First-principles data

H transport along the coincidence interface of Mo(110) with β-Si3N4(0001), 15:2 coincidence cell, rotation angle 19.5°, Si3N4 strained by 3.6% and 1.5% by r²SCAN (remark: this method missed its lab check; an idealized interface) => energy of the substitutional H above the most stable state of H there 1.12 eV, energy of the interstitial H above the most stable state of H there 0.00 eV
H diffusion along the coincidence interface of Rh(111) with β-Si3N4(0001), matched at 25:3 surface cells, rotated by 30°, Si3N4 strained by 2% and 2% by r²SCAN (remark: this method missed its lab check; an idealized interface) => energy of the substitutional H above the most stable state of H there 0.91 eV, energy of the interstitial H above the most stable state of H there 0.00 eV
hydrogen diffusion along the [001]-tilt Σ13 (510) symmetric grain boundary in bcc Mo by RPBE (remark: the same calculation in r2SCAN missed its lab check) => energy of the substitutional H above the most stable state of H there 1.22 eV, energy of the interstitial H above the most stable state of H there 0.00 eV